DFT results

GeSiN2O in Cm was studied in GGA-PBE (remark: doubtful), where its shortest distance from Ge to its first shell of neighbours equals 1.790 Å.